First-principles data

tetragonal boropollucite CsSi2BO6 by DFT (r2SCAN) => ΔE(VB1–VB2) 0.00 eV
hexagonal BaBr2 (P-62m) by r²SCAN+rVV10 => ΔE(VB1–VB2) 0.00 eV
Na2LiAs (P63/mmc) by DFT (r2SCAN) => ΔE(VB1–VB2) 0.00 eV
bismuth niobate (BiNbO4) (P-1, no. 2) by DFT (r2SCAN) => ΔE(VB1–VB2) 0.30 eV
Fr2HCl (R-3m, no. 166) by r²SCAN+rVV10 => ΔE(VB1–VB2) 2.21 eV
Na2BeTiS4 (I-4) by DFT (r2SCAN) => ΔE(VB1–VB2) 0.02 eV
C20H6F12O12S4 (P-1, no. 2) by r²SCAN+rVV10 => ΔE(VB1–VB2) 0.68 eV
RbLaZnS3 (Cmcm, no. 63) by r²SCAN+rVV10 => ΔE(VB1–VB2) 0.00 eV
orthorhombic Ru2Ge3 by DFT (r2SCAN) => ΔE(VB1–VB2) 0.42 eV
C4H2Cl2N2 (P21/c) by r²SCAN+rVV10 => ΔE(VB1–VB2) 0.00 eV
silver(I) fluorosulfate (AgSO3F) (P2_1, no. 4) by DFT (r2SCAN) => ΔE(VB1–VB2) 0.05 eV
NaLi2InBr6 (R3) by r²SCAN+rVV10 => ΔE(VB1–VB2) 0.00 eV
BaSr2AlO4F (I4/mcm, no. 140) by DFT (r2SCAN) => ΔE(VB1–VB2) 0.14 eV
barium cerium(IV) phosphate (BaCe(PO4)2) (C2/c, no. 15) by DFT (r2SCAN) => ΔE(VB1–VB2) 0.06 eV
Ca2MgTeO6 (P21/c) by DFT (r2SCAN) => ΔE(VB1–VB2) 0.00 eV
Ca2AlTaO6 (I4/m, no. 87) by DFT (r2SCAN) => ΔE(VB1–VB2) 0.00 eV
La2HgOsO8 (C2/m, no. 12) by DFT (r2SCAN) => ΔE(VB1–VB2) 0.18 eV
Ba2SrI6 (P-62m) by r²SCAN+rVV10 => ΔE(VB1–VB2) 0.00 eV
CsRbSn2Sb2 (P3m1) by r²SCAN+rVV10 => ΔE(VB1–VB2) 0.71 eV
lanthanum hafnium oxynitride (LaHfO2N) (I2_12_12_1, no. 24) by DFT (r2SCAN) => ΔE(VB1–VB2) 0.46 eV
Rb3YF6 (Fm-3m, no. 225) by DFT (r2SCAN) => ΔE(VB1–VB2) 0.00 eV
Fr2NaAcF6 (Fm-3m) by DFT (r2SCAN) => ΔE(VB1–VB2) 0.00 eV
Ba3La2Ti2Nb2O15 (P-3m1, no. 164) by DFT (r2SCAN) => ΔE(VB1–VB2) 0.00 eV
Ba3Ce2ZrAs6 (C2/m) by r²SCAN+rVV10 => ΔE(VB1–VB2) 0.00 eV